Computed values

1. TiPt7 (I4/mmm), (100) surface, 9.7 Å film: PBEsol E_surf 2.39 J m-2